Simulation summary

Formula & Symmetry & System & Theory & Remark & Result \\
\hline
Y3HfN4 & Cmmm & - & r²SCAN & - & bulk modulus 196 GPa \\
HgInPSe & R3m, no. 160 & - & r2SCAN+rVV10 & - & flatness of the equilibrium shape 1; mean surface energy of the equilibrium shape 0.57 J/m² \\
Ge2Sb2Sc5 & Cmce, no. 64 & - & r2SCAN+rVV10 & - & mean surface energy of the equilibrium shape 1.20 J/m²; share of the equilibrium shape on its main form of face 31 %; flatness of the equilibrium shape 1.32; elongation of the equilibrium shape 1.02; sphericity of the equilibrium shape 0.93; formation energy of a 5 nm particle -0.836 eV per atom \\
Heusler Pd2TiSn & Fm-3m & (111) surface & r²SCAN & - & work function 4.8 eV \\
(10-11) AlGeMo surface & P3212, no. 153 & - & r²SCAN & - & surface energy 2.0 J/m² \\
Cu3VSe3S & R3m & Se vacancy & the study of a defect (r2SCAN, against HSE06's band edges) & - & defect's formation energy in mid-gap, under the growth that favours it 2.76 eV \\
F48In8NbSc7 & R-3, no. 148 & - & PBE0 & the magnetic order is undecided & largest atomic moment 1.05 μB; magnetisation 0.02 T \\
Mg2O4Si & R-3, no. 148 & - & r2SCAN+U, scaled to measurement & - & energy of Mn²⁺'s emission from r2SCAN+U 2.49 eV \\